DFT results

Crystal, Case, Method, Remark, Height above the adsorbate-free surface's top heavy atom [Å]
OH-terminated α-cristobalite SiO2(101) bearing 4.9 single Si–OH groups per square nanometer, "N atom (in C6H17N3Zr; bonded to 2 C and Zr; N-C 1.44 to 1.45 Å, N-Zr 2.04 Å; one of 2 alike) of the adsorbed product of the step O-Zr(NMe2)3* + H → O-Zr(NMe2)2(NMeCH2)* + H2 (earlier: Zr(NMe2)4 binds at O-H and loses NMe2 as HNMe2), coverage 0.61 per nm²", r2SCAN+rVV10, the product may have lower forms, 2.4
"aminated monoclinic HfO2(001) slab with 3.8 NH2 and 3.8 OH per nm², both in bridge sites", "Xe atom (no bond to the surface) of reacted XeF2 (split into Xe (with no bond to the surface) and 2 × F (on Hf)), coverage 0.95 per nm²", r2SCAN+rVV10, "the surface is metastable, as it has a lower form; other products may be lower", 3.3
amorphous Al2O3 with 7.2 OH per nm², "O atom (bonded to C and Hf; O-C 1.43 Å, O-Hf 1.97 Å; one of 2 alike) of intact adsorbed Hf(OtBu)4, coverage 0.45 per nm²", r2SCAN+rVV10, "one small patch, and a learned potential made the glass; the surface is metastable, as it has a lower form; partly dissociated, with a bond stretched by over 18%; a bond of the surface opens", 0.6
"bare, unpassivated (110) RuAl", "Ru atom (bonded to 6 C, and to 2 Ru and 2 Al of the surface) of intact adsorbed RuCp2, coverage 1.00 per nm²", r2SCAN+rVV10, "partly dissociated, with a bond stretched by over 18%; at best metastable, as a reacted form is lower", 1.9
bare Al(111), "Xe atom (no bond to the surface) of reacted XeF2 (split into Xe (with no bond to the surface) and 2 × F (on Al)), coverage 0.91 per nm²", r2SCAN+rVV10, other products may be lower, 3.8
clean Ta(110), "C atom (in C4O4W; bonded to O and W, and to 3 Ta of the surface; C-O 1.40 Å, C-W 2.26 Å, C-surface Ta 2.10 to 2.38 Å; one of 2 alike) of the adsorbed product of the step W(CO)5* → W(CO)4* + CO* (earlier: W(CO)6 dissociates at its bond to CO), coverage 0.81 per nm²", r2SCAN+rVV10, the product may have lower forms, 1.5
bare AlN(10-10), "C atom (bonded to O and W; C-O 1.14 Å, C-W 2.05 Å; one of 2 alike) of intact adsorbed W(CO)6, coverage 1.08 per nm²", r2SCAN+rVV10, "at best metastable, as a reacted form is lower; a bond of the surface opens", 4.5